Task: estimate the ωB97M(2)//PBE0-D3(BJ) result for the gas-phase reaction SiH2Me2 + NH3 → SiH2Me(NH2) + CH4.
Answer: enthalpy change of the reaction at 298 K -52.1 kJ mol⁻¹

Q: What does RPBE ΔSCF on r²SCAN+rVV10 geometries give for a C atom (bonded to H and 2 C, and to Mo of the surface) of intact adsorbed (benzene)(1,3-cyclohexadiene)ruthenium on bare Mo(110) (coverage 0.89 per nm²) (remark: its lab check passed, but had no case like this; partly dissociated, with a bond stretched by over 18%)?
A: The C 1s BE (vs. EF, one-point calibration to experiment) is 283.66 eV.